DFT results

compound, case, theory, remark, result
amorphous HfO2 with 6.7 OH/nm², "reaction O-[C3H9Si]* + MoO2Cl2 → O-MoOCl2(O[C3H9Si])* at a full inhibitor layer of (dimethylamino)trimethylsilane (bound by SiMe3(NMe2) + H* → SiC3H9* + C2H7N; 2.5 per nm²), less one molecule per cell,, lateral cell area 1.19 nm², under 10 Pa of gas", transition-state theory on r2SCAN+rVV10, not checked against measurements; one patch of a glass that a learned potential made; with estimated vibrations, "log10 of the attempt frequency for reaction from the adsorbed state in s⁻¹ at 400 °C 13.2; lg(k/s⁻¹) for the reaction starting from the adsorbed state, 400 °C -3.2"
Ru(CH3C(CH)C(CH2)CH3)(CO)3/Ru(10-15), -, rev-vdW-DF2, -, length of the longest C-O bond within the adsorbed species 1.23 Å
gaseous isocyanic acid (HNCO), "N atom (bonded to H and C), isolated molecule", RPBE ΔSCF on r2SCAN+rVV10 geometries, -, vacuum-referenced N 1s core-level binding energy calibrated against one experimental peak 406.30 eV; N 1s core-level shift with respect to N bound to 3 H atoms in gaseous NH3 0.78 eV
polar Pca2₁ HfO2 with cation-site fractions of 6.25% La and 6.25% Ta, "0 GPa, Hf28La2Ta2O64 quasirandom supercell, single configuration, single domain, 1-axis on the long axis, 3-axis on the polarization vector as defined from cubic fluorite", DFT-LDA, not checked against measurements, elastic constant C11 398 GPa; elastic constant C22 404 GPa; elastic constant C33 377 GPa; elastic constant C23 142 GPa; elastic constant C13 130 GPa; elastic constant C12 166 GPa
N substituting for O at the 180° domain wall on (100) in ferroelectric orthorhombic (Pca2_1) Hf0.5Zr0.5O2, "DW with tetragonal motif retained and polar layers lined up, [001] layered cation order, net defect charge -1 e, frac. coords (0.25, 0.25, 0.25) in the nonpolar parent, O site (CN 4), 51 Å² of DW per defect", LDA on r2SCAN+rVV10 geometries, "not checked against measurements; the fixed cell favours places midway through a step; uncorrected for its images' field, which can attract the wall", defect–domain-wall binding energy (positive = attractive) -0.011 eV
hydrogen–lithium neutral-atom pair in isolation, "lowest electronic state found, classical scattering, repulsive part of the potential, vs. center-of-mass energy", scalar-relativistic PBE0, not checked against measurements, diffusion cross section at 100 eV 0.214 Å²; diffusion cross section at 300 eV 0.0570 Å²
Mo_Ti substitutional defect in amorphous TiSi, averaged over the different sites, r2SCAN meta-GGA, a learned potential made the glass, q_Bader(Mo) 0.05 e; V_Bader(Mo) 17.1 Å3; magnetic moment per Mo atom 0.0 Bohr magnetons; distance between Mo and the closest atom 2.50 Å
Co atom inserted into amorphous CaMgSi2O6, "charge q = +2, average of all cells", HSE06 on r2SCAN geometries, not checked against measurements; a learned potential made the glass, "E_m (10 Å, from lowest-energy site) 2.25 eV"
gaseous ZnCl2(CO)⁺, "doublet, cation of: carbonyldichlorozinc", ωB97X-D3(BJ), -, distance between the central Zn atom and a coordinating Cl atom 2.182 Å; Zn-C internuclear distance 2.056 Å; angle between the Zn–C and Zn–Cl bonds 141 deg; θ_Cl-Zn-Cl 78 deg
reaction H2O + SiH(SiH3)2(OSiH3) → Si(OH)(SiH3)2(OSiH3) + H2 in aqueous solution, "1 M in pure H2O, no dissociation, no explicit solvent waters", r2SCAN-D4/SMD//B3LYP-D4, checked against only a few measurements, change in Gibbs energy on reaction at 25 °C -77.5 kJ/mol
beta-gallium sesquioxide, "Pt_{Ga} defect, Ga sublattice position coordinated by 6 O atoms, mean separation 2.00 Å, total spin magnetization 0 μB (charge state +1), 1 μB (charge state 0)", DD-r2SCAN + one-dimensional multiphonon theory with HSE06 coupling, "other routes probably dominate; such values missed their lab check badly, and real capture can be far faster", "direct NMP electron capture cross section, 300 K, charge state +1 3.4e-16 cm²"
the first transition state in the aqueous cleavage of the Ge-Ge bond of GeH2(GeH3)-GeH3 (a cluster model of germanium) by OH⁻, "3 further explicit waters, etchant at 1 mol/L, direct path with no adduct; at this point: Ge-O forms, Ge-Ge breaks and H transfer", B3LYP-D4/C-PCM, the vibrations don't confirm a saddle, Ge–Ge distance to the leaving group 3.118 Å; magnitude of the imaginary wavenumber 28 cm^-1; germanium–oxygen separation along the forming bond 1.932 Å; angle between the forming bond and the leaving-group bond 175 deg